Computed values

HSE06 run on diamond cubic Si (space group Fd-3m), B on Si's site next to S on Si's site, charge 0, spin 1/2, about C3v symmetry, nucleus: Si with 4 Si at 2.35 to 2.36 Å, 5.58 Å from the atom with the most spin, mean of 3 alike (remark: probably depends on the cell's size) finished: net spin on the atom (in its Voronoi cell) = 0.013 electrons, net s spin on the atom (in its PAW sphere) = 0.003 electrons, net p spin on the atom (in its PAW sphere) = 0.003 electrons